First-principles data

1. β-quartz GeO2: LDA density 3.597 g/cm³, mean distance to the nearest neighbour 1.725 Å, lattice constant a 5.337 Å, lattice constant c 5.876 Å, mean distance from Ge to its 4 nearest neighbours 1.725 Å [experiment: GeO2 (phase not stated): density = 4.228 g/cm³ (given as specific gravity)]
2. MoB2 [P63/mmc], (10-10) slab, 5.0 Å slab: PBEsol mean distance to the nearest neighbour 1.815 Å, distance between the film's outermost nuclei 3.413 Å, shortest distance between two atoms 1.609 Å
3. TaNbC2 [P-6m2]: PBE volume 13.2 Å³ per atom
4. TiRhCoAl [P4mm], (110) slab, 8.5 Å slab: revPBE (remark: doubtful) density of states within about 0.2 eV of the Fermi level 0.347 states/eV per atom
5. CdZnSeTe [R3m], (11-20) slab, 19.7 Å slab: revPBE+D3 electron affinity 4.00 eV
6. MoPBr [P63mc], 2D form, 2-layer stack: r2SCAN+D3(BJ)-ATM cleavage energy 0.80 J/m²
7. Ta5NbN6 [P-6], neutral Ta vacancy (site 3 of 4), 36-atom cell: PBEsol density of states within about 0.4 eV of the Fermi level 0.196 states/eV per atom
8. GaBSb2 [P3m1], (11-20) slab, 7.9 Å slab: PBEsol ionization potential 4.61 eV